MACE-MPA-0 (machine-learned potential) predicts that Fe2Co2Pd3 in No. 160 has a Voigt–Reuss–Hill shear modulus of 60.48 GPa, a polycrystalline Young's modulus (Hill) of 160.1 GPa, a second-order elastic constant C11 of 241.0 GPa, a second-order elastic constant C12 of 103.5 GPa, a second-order elastic constant C13 of 97.17 GPa and a second-order elastic constant C33 of 286.4 GPa.

HSE06+D3 gives Sc4SeSTe4 in Pm a computed lowest direct bandgap of 1.440 eV and a harmonic mean of the directional hole effective masses of 0.278 m0.

SevenNet-l3i5 (machine-learned potential) gives Ni5In3 in No. 65 (+1.6% biaxial strain in the (010) plane) an atomic volume of 15 Å3/atom.

SG4 predicts that AgIn3N2Se2 in No. 115 has a formation enthalpy of 0.0 eV per atom.

r²SCAN+rVV10 predicts that Nb4ZrSTe9 in Cm has a crystal density of 6.642 g/cm³, a mean nearest-neighbour (NN) spacing of 2.713 Å, a length of lattice vector a of 23.40 Å, a lattice parameter b of 3.715 Å, a c-axis length of 9.517 Å and a β (conventional cell) of 96.69 °.

HSE06+D3 predicts that PCl5 in P21/c has a computed lowest direct bandgap of 4.101 eV.

r²SCAN gives Ba2IrCuO6 in No. 225 an electronic DOS in a window of about ±0.2 eV centered on the Fermi energy of 1.290 states/eV per atom.

r²SCAN gives SrCaNi2O4 in I4/mmm a crystal density of 5.253 g/cm³, a mean nearest-neighbour (NN) spacing of 2.065 Å, a length of lattice vector a of 5.391 Å, a c-axis length of 6.725 Å and a mean distance between the nickel site and the 4 closest atoms of 1.906 Å.